At the r2SCAN level, Sc₂CuAgS₄ [I4̄2m] shows a mass per unit volume of 3.619 g/cm^3, an average nearest-neighbor distance of 2.378 Å, a length of lattice vector a of 5.763 Å, a cell parameter along the c axis of 10.76 Å and an average distance between Sc and its 4 nearest neighbours of 2.455 Å.
According to r2SCAN, Ga3AlBP5 [Imm2] has a mass per unit volume of 3.615 g/cm^3, an average nearest-neighbor distance of 2.269 Å, a length of lattice vector a of 3.702 Å, a b-axis lattice constant of 3.713 Å, a cell parameter along the c axis of 26.85 Å and an average distance from the P site to its 4 nearest neighbors of 2.292 Å.